conversion of acac* and O* into CH3C(O)CHC(CH2)O* and OH* over Ru(10-15), acac: acetylacetonate | RPBE//rev-vdW-DF2 | activation barrier with respect to the separately adsorbed reactants 1.50 eV
surface step NH3* + F* → NH2* + HF* on an Mo(110) slab carrying 10.7 preadsorbed F atoms per nm², slab area 1.12 × 10⁻¹⁴ cm² per cell | rev-vdW-DF2 (remark: this method missed its lab check on clean surfaces' barriers; the layer rearranges into a higher form than its reference, and a lower one may exist; the layer has a lower arrangement that the search missed) | activation barrier with respect to the separately adsorbed reactants 1.13 eV